DFT results

Calculations on In2SnI4 in Cmmm with r2SCAN+rVV10 yield a calculated density of 4.56 g/cm^3, a formation energy ΔE_cp relative to the most competing phases of 63 meV atom⁻¹ and an atomisation energy per atom of 2.54 eV per atom.
With r²SCAN, we obtain for Bi2MgO6 in P42/mnm a calculated density of 7.81 g/cm^3, a formation energy ΔE_cp relative to the most competing phases of 14 meV atom⁻¹ and an atomisation energy per atom of 3.98 eV per atom.
With r²SCAN, we obtain for ordered SiTe0.5S1.5 in C2 a calculated density of 3.01 g/cm^3, a formation energy ΔE_cp relative to the most competing phases of 48 meV atom⁻¹ and an atomisation energy per atom of 3.96 eV per atom.
Calculations on LaNi5Sb3 in Pnma with r²SCAN yield a calculated density of 8.68 g/cm^3, a formation energy ΔE_cp relative to the most competing phases of 50 meV atom⁻¹, an atomisation energy per atom of 4.29 eV per atom and a N(E_F) of 0.51 per eV per atom.
With r2SCAN+rVV10, we obtain for ordered BaSe0.5S1.5 in P1 a calculated density of 4.12 g/cm^3, a formation energy ΔE_cp relative to the most competing phases of 25 meV atom⁻¹ and an atomisation energy per atom of 4.40 eV per atom.
Calculations on Na5PrW4O16 in I41/a with r²SCAN yield a calculated density of 5.54 g/cm^3 and a formation energy ΔE_cp relative to the most competing phases of 21 meV atom⁻¹.
Calculations on Sr(SCN)2 in C2/m with r²SCAN yield a calculated density of 2.41 g/cm^3, a formation energy ΔE_cp relative to the most competing phases of 185 meV atom⁻¹ and an atomisation energy per atom of 5.17 eV per atom.
With r²SCAN, we obtain for NaLaGeSe4 in P21 a calculated density of 4.44 g/cm^3, a formation energy ΔE_cp relative to the most competing phases of 22 meV atom⁻¹ and an atomisation energy per atom of 4.02 eV per atom.
Calculations on LiPrBr2 in P63/mmc with r2SCAN+rVV10 yield a calculated density of 5.30 g/cm^3, a formation energy ΔE_cp relative to the most competing phases of 48 meV atom⁻¹ and a N(E_F) of 0.14 per eV per atom.
Calculations on MoSi2P4 in P63/mmc with r2SCAN+rVV10 yield a calculated density of 3.52 g/cm^3, a formation energy ΔE_cp relative to the most competing phases of -6 meV atom⁻¹ and an atomisation energy per atom of 4.61 eV per atom.
With r2SCAN+rVV10, we obtain for Cs3NaO2 in R-3m a calculated density of 4.21 g/cm^3, a formation energy ΔE_cp relative to the most competing phases of 67 meV atom⁻¹ and an atomisation energy per atom of 2.70 eV per atom.
Calculations on PdAl2 in Fm-3m with PBEsol yield a calculated density of 5.22 g/cm^3 and a N(E_F) of 0.38 per eV per atom.
With PBEsol, we obtain for Sc2BeHg in Fm-3m a calculated density of 6.68 g/cm^3 and a N(E_F) of 0.90 per eV per atom.
Calculations on ThH2I2 in P-3m1 with r2SCAN+D4 yield a calculated density of 7.07 g/cm^3 and a formation energy ΔE_cp relative to the most competing phases of -112 meV atom⁻¹.
Calculations on SrPd3Ga2 in P6/mmm with r²SCAN yield a calculated density of 8.19 g/cm^3, an atomisation energy per atom of 4.11 eV per atom and a N(E_F) of 0.191 per eV per atom.
Calculations on La3MgCl3 in Pm-3m with r2SCAN+rVV10 yield a calculated density of 4.14 g/cm^3, an atomisation energy per atom of 4.17 eV per atom and a N(E_F) of 0.288 per eV per atom.
With r²SCAN, we obtain for Mo2CoB2 in P4/mbm a calculated density of 8.78 g/cm^3, a formation energy ΔE_cp relative to the most competing phases of 78 meV atom⁻¹, an atomisation energy per atom of 6.06 eV per atom and a N(E_F) of 0.52 per eV per atom.
With r²SCAN, we obtain for ordered RhGa0.5Al0.5 in P4/mmm a calculated density of 9.41 g/cm^3, a formation energy ΔE_cp relative to the most competing phases of 0 meV atom⁻¹, an atomisation energy per atom of 5.28 eV per atom and a N(E_F) of 0.27 per eV per atom.
With r2SCAN+rVV10, we obtain for Rb2SbP in P212121 a calculated density of 3.76 g/cm^3, a formation energy ΔE_cp relative to the most competing phases of 38 meV atom⁻¹ and an atomisation energy per atom of 2.53 eV per atom.
Calculations on Cu2BeAl in Fm-3m with r²SCAN yield a calculated density of 5.99 g/cm^3, a formation energy ΔE_cp relative to the most competing phases of 51 meV atom⁻¹, an atomisation energy per atom of 3.95 eV per atom and a N(E_F) of 0.18 per eV per atom.
Calculations on NaCrTe2 in P-3m1 with r²SCAN yield a calculated density of 5.20 g/cm^3, a formation energy ΔE_cp relative to the most competing phases of -48 meV atom⁻¹ and an atomisation energy per atom of 3.04 eV per atom.
Calculations on Na2LiPO4 in I-4 with r2SCAN+rVV10 yield a calculated density of 2.71 g/cm^3, a formation energy ΔE_cp relative to the most competing phases of 19 meV atom⁻¹ and an atomisation energy per atom of 4.81 eV per atom.
With r²SCAN, we obtain for Sr3Zn2In4P6 in R-3m a calculated density of 4.71 g/cm^3 and a formation energy ΔE_cp relative to the most competing phases of 2 meV atom⁻¹.
With r²SCAN, we obtain for monoclinic Ba2BiSbO6 a calculated density of 7.41 g/cm^3, a formation energy ΔE_cp relative to the most competing phases of -42 meV atom⁻¹ and an atomisation energy per atom of 4.83 eV per atom.
Calculations on Th4NbMoC4 in Cm with r²SCAN yield a calculated density of 10.17 g/cm^3, an atomisation energy per atom of 6.96 eV per atom and a N(E_F) of 0.617 per eV per atom.
Calculations on Zr2TcAu in P4/mmm with r²SCAN yield a calculated density of 10.56 g/cm^3 and a N(E_F) of 0.683 per eV per atom.
Calculations on half-Heusler MgAuSn in F-43m with PBEsol yield a calculated density of 8.54 g/cm^3 and a N(E_F) of 0.34 per eV per atom.
With rev-vdW-DF2, we obtain for paraelectric SbSI in Pnma a calculated density of 5.20 g/cm^3 and a formation energy ΔE_cp relative to the most competing phases of -33 meV atom⁻¹. In the lab, it shows a density of 5.33 g/cm³ (308 K, X-ray).
With r²SCAN, we obtain for Li2TiTeO6 in Pnn2 a calculated density of 4.53 g/cm^3, a formation energy ΔE_cp relative to the most competing phases of -15 meV atom⁻¹ and an atomisation energy per atom of 4.90 eV per atom.
Calculations on ScAlTe in P4/nmm with PBEsol yield a calculated density of 5.05 g/cm^3 and a N(E_F) of 0.80 per eV per atom.
With r²SCAN, we obtain for PdCdBi in F-43m a calculated density of 10.16 g/cm^3, a formation energy ΔE_cp relative to the most competing phases of 26 meV atom⁻¹, an atomisation energy per atom of 2.77 eV per atom and a N(E_F) of 0.34 per eV per atom.
Calculations on Li2InSn in P4/mmm with r2SCAN+rVV10 yield a calculated density of 5.31 g/cm^3, a formation energy ΔE_cp relative to the most competing phases of 33 meV atom⁻¹, an atomisation energy per atom of 2.67 eV per atom and a N(E_F) of 0.31 per eV per atom.